Calculated properties

Within r2SCAN+rVV10, the reaction Cl* → Cl(g) (desorption of a radical) at a surface In atom on otherwise H-covered InN(0001) (H on three top atoms in four, a neighbouring In bears H, 1.30 nm² cell) is found to have a d_In-Cl of the breaking bond, before rupture of 2.37 Å.